Simulation summary

Crystal	Symmetry	Method	Result
La2Au3Zn5	Ibam	r²SCAN	states at the Fermi level per eV per atom of its element (La 5d) 1.09; states at the Fermi level per eV per atom of its element (La 4f) 0.12; states at the Fermi level per eV per atom of its element (Au 5d) 0.068; states at the Fermi level per eV per atom of its element (Zn 3d) 0.007
Ca2CoPdO5	Cmc21	HSE06	calculated least direct gap 1.41 eV
Pd3Ca4Ge	No. 25	r²SCAN	permittivity at 633 nm (ε1) -1.7; permittivity at 633 nm (ε2) 12
CH4N3Rb	No. 62	r2SCAN+rVV10	hole mass (along a) 1.4 m_e; hole mass (along c) 2.7 m_e; hole mass (along b) 5.6 m_e
UMnK2Te4	No. 10	r2SCAN+rVV10	sizes of spin moments (with spin-orbit coupling, Mn) 4.52 μB; sizes of spin moments (with spin-orbit coupling, U) 2.14 μB; net spin moment (with spin-orbit coupling) 6.92 μB per formula unit
C14H15BrN2O4	No. 4	r2SCAN+rVV10	nearest neighbours (H–O) 1.00 Å; nearest neighbours (C–H) 1.08 Å; nearest neighbours (C–N) 1.15 Å; nearest neighbours (C–O) 1.21 Å; nearest neighbours (C–C) 1.39 Å; nearest neighbours (C–Br) 1.91 Å
CrRbF4	No. 15	HSE06	sizes of the largest moments within atomic spheres (Cr) 2.40 μB
Rb2Mg3HgF12	R-3m	r²SCAN	energy above hull 62 meV/atom; cohesive energy 3.84 eV/atom; density 3.97 g/cm³; formation energy with spin-orbit coupling -2.867 eV/atom